With PBEsol, we obtain for Li1 N1 Ru1 (P63mc) (+2.4% biaxial strain in the (0001) plane) an energy difference ΔE with respect to the unstrained lattice of 19.05 meV atom⁻¹ and an avg. in-plane stress (+ = tension) of 10.07 GPa. With CHGNet 0.3.0+D3(BJ) (machine-learned potential), we obtain for S2 Se4 Sn2 Ti1 (P3m1) (+1% uniaxial strain along [11-20]) an energy difference ΔE with respect to the unstrained lattice of 0.288 meV atom⁻¹ and a σ_uniaxial (tensile > 0) of 0.416 GPa. Calculations on Cd1 Ga1 In1 O4 (Imma) (-1.5% biaxial strain in the (100) plane) with SevenNet-0 (machine-learned potential) yield an energy difference ΔE with respect to the unstrained lattice of 4.285 meV atom⁻¹ and an avg. in-plane stress (+ = tension) of -3.473 GPa. Calculations on a sheet of ordered As2Se1.5S1.5 (-1% uniaxial strain along a shortest lattice vector) with PET-OMAD-S (machine-learned potential) (remark: doubtful: it relaxed to a cell whose proportions differ from the given one's by over 8%) yield an energy difference ΔE with respect to the unstrained lattice of 0.157 meV atom⁻¹ and a uniaxial stress (tension positive) of -0.103 N/m. With r2SCAN, we obtain for tantalum pentoxide (Cmmm) (+2.25% biaxial strain in the (001) plane) an energy difference ΔE with respect to the unstrained lattice of 24.63 meV atom⁻¹ and an avg. in-plane stress (+ = tension) of 12.01 GPa. With PBEsol, we obtain for Mg1 Te3 Zn2 (Cm) (+1% uniaxial strain along [100]) an energy difference ΔE with respect to the unstrained lattice of 0.461 meV atom⁻¹ and a σ_uniaxial (tensile > 0) of 0.498 GPa. Calculations on Co5 Pd1 (Amm2) (+3% biaxial strain in the (001) plane, other dimensions held) with MEAM (force field) yield an energy difference ΔE with respect to the unstrained lattice of 32.30 meV atom⁻¹ and an avg. in-plane stress (+ = tension) of 13.36 GPa. With PBE, we obtain for Ga1 Mg1 O4 Sc1 (R3m) (+4.5% biaxial strain in the (10-10) plane) an energy difference ΔE with respect to the unstrained lattice of 31.84 meV atom⁻¹ and an avg. in-plane stress (+ = tension) of 9.641 GPa. With GFN1-xTB (tight binding), we obtain for ordered InP0.875As0.125 (Cm) (-3% biaxial strain in the (010) plane, other dimensions held) an energy difference ΔE with respect to the unstrained lattice of 24.40 meV atom⁻¹ and an avg. in-plane stress (+ = tension) of -5.186 GPa. With MACE-MPA-0 (machine-learned potential), we obtain for Cd4SSeTe2 (P3m1) (+1.5% biaxial strain in the (0001) plane) an energy difference ΔE with respect to the unstrained lattice of 3.063 meV atom⁻¹ and an avg. in-plane stress (+ = tension) of 0.985 GPa. With PBE, we obtain for Al1 Cu3 In2 O6 (C2/m) (+3% uniaxial strain along [001]) an energy difference ΔE with respect to the unstrained lattice of 3.315 meV atom⁻¹ and a σ_uniaxial (tensile > 0) of 2.943 GPa. With SevenNet-0 (machine-learned potential), we obtain for hafnium silicate (Ima2) (+1% uniaxial strain along [100]) an energy difference ΔE with respect to the unstrained lattice of 0.539 meV atom⁻¹ and a σ_uniaxial (tensile > 0) of 0.683 GPa. Calculations on Fe2 Mn1 Ni3 (Pmmm) (+1.5% biaxial strain in the (100) plane) with MEAM (force field) yield an energy difference ΔE with respect to the unstrained lattice of 5.143 meV atom⁻¹ and an avg. in-plane stress (+ = tension) of 4.660 GPa. With PET-OMAD-S (machine-learned potential), we obtain for O8 Ru3 W1 (R-3) (+2.4% biaxial strain in the (0001) plane, other dimensions held) an energy difference ΔE with respect to the unstrained lattice of 22.21 meV atom⁻¹ and an avg. in-plane stress (+ = tension) of 14.60 GPa. With PET-OMAD-S (machine-learned potential), we obtain for Na2CO3 (C2/m) (+3% biaxial strain in the (001) plane, other dimensions held) an energy difference ΔE with respect to the unstrained lattice of 8.549 meV atom⁻¹ and an avg. in-plane stress (+ = tension) of 3.647 GPa. Calculations on NbWO4 (Cmmm) (-0.75% uniaxial strain along [100]) with PET-OMAD-S (machine-learned potential) yield an energy difference ΔE with respect to the unstrained lattice of 1.097 meV atom⁻¹ and a σ_uniaxial (tensile > 0) of -4.171 GPa. Calculations on C1 Hf1 N1 Ti1 (R-3m) (+1% uniaxial strain along [11-20]) with PET-OMAD-S (machine-learned potential) yield an energy difference ΔE with respect to the unstrained lattice of 1.252 meV atom⁻¹ and a σ_uniaxial (tensile > 0) of 3.750 GPa. With MACE-MPA-0 (machine-learned potential), we obtain for Ge2Sb2SeTe4 (Cm) (-1.6% biaxial strain in the (001) plane) an energy difference ΔE with respect to the unstrained lattice of 3.467 meV atom⁻¹ and an avg. in-plane stress (+ = tension) of -1.116 GPa. Calculations on yttrium orthoaluminate (Imma) (-2.25% uniaxial strain along [100]) with PBEsol yield an energy difference ΔE with respect to the unstrained lattice of 5.851 meV atom⁻¹ and a σ_uniaxial (tensile > 0) of -8.114 GPa. Calculations on beta-lithium sulfate (-3% uniaxial strain along [010], other dimensions held) with PBE yield an energy difference ΔE with respect to the unstrained lattice of 3.412 meV atom⁻¹ and a σ_uniaxial (tensile > 0) of -2.386 GPa. With SevenNet-0 (machine-learned potential), we obtain for Ge6 Hf4 Ni7 (Im-3m) (+4.5% biaxial strain in the (001) plane, other dimensions held) an energy difference ΔE with respect to the unstrained lattice of 54.79 meV atom⁻¹ and an avg. in-plane stress (+ = tension) of 12.53 GPa. Calculations on TaP (I41md) (-2.4% uniaxial strain along [100], other dimensions held) with PET-OMAD-S (machine-learned potential) yield an energy difference ΔE with respect to the unstrained lattice of 9.604 meV atom⁻¹ and a σ_uniaxial (tensile > 0) of -8.601 GPa. With PBE+D3(BJ), we obtain for MgCdTe2 (P-4m2) (-2.4% uniaxial strain along [001]) an energy difference ΔE with respect to the unstrained lattice of 1.116 meV atom⁻¹ and a σ_uniaxial (tensile > 0) of -0.385 GPa. Calculations on wurtzite aluminum nitride (P63mc) (+1.2% biaxial strain in the (0001) plane) with r2SCAN yield an energy difference ΔE with respect to the unstrained lattice of 4.443 meV atom⁻¹ and an avg. in-plane stress (+ = tension) of 5.586 GPa. With PET-OMAD-S (machine-learned potential), we obtain for Ti2VC3 (Immm) (-0.5% biaxial strain in the (100) plane) an energy difference ΔE with respect to the unstrained lattice of 0.758 meV atom⁻¹ and an avg. in-plane stress (+ = tension) of -2.511 GPa. Calculations on ordered Sc0.75Al0.25N (Cmmm) (-0.8% biaxial strain in the (001) plane) with PET-OMAD-S (machine-learned potential) yield an energy difference ΔE with respect to the unstrained lattice of 1.982 meV atom⁻¹ and an avg. in-plane stress (+ = tension) of -3.853 GPa. Calculations on Ba1 C1 Cl1 N1 Te1 (P21/m) (-1.2% biaxial strain in the (100) plane) with PET-OMat-S (machine-learned potential) yield an energy difference ΔE with respect to the unstrained lattice of 0.625 meV atom⁻¹ and an avg. in-plane stress (+ = tension) of -0.298 GPa. With PBE, we obtain for Ga2AlPAs2 (P3m1) (+1% biaxial strain in the (0001) plane) an energy difference ΔE with respect to the unstrained lattice of 2.184 meV atom⁻¹ and an avg. in-plane stress (+ = tension) of 1.516 GPa. Calculations on NbP (I41md) (-0.75% biaxial strain in the (110) plane) with PBEsol yield an energy difference ΔE with respect to the unstrained lattice of 2.669 meV atom⁻¹ and an avg. in-plane stress (+ = tension) of -3.508 GPa. Calculations on Fe2CoNi (P4/mmm) (+1% biaxial strain in the (100) plane) with MEAM (force field) yield an energy difference ΔE with respect to the unstrained lattice of 0.533 meV atom⁻¹ and an avg. in-plane stress (+ = tension) of 0.769 GPa. Calculations on CrPd3Co2O6 (C2/m) (-0.75% biaxial strain in the (001) plane) with PET-OMat-S (machine-learned potential) yield an energy difference ΔE with respect to the unstrained lattice of 1.130 meV atom⁻¹ and an avg. in-plane stress (+ = tension) of -2.259 GPa. Calculations on Mn1 Te2 Zn1 (Cm) (+1.5% biaxial strain in the (010) plane, other dimensions held) with MACE-MPA-0 (machine-learned potential) yield an energy difference ΔE with respect to the unstrained lattice of 3.935 meV atom⁻¹ and an avg. in-plane stress (+ = tension) of 1.310 GPa.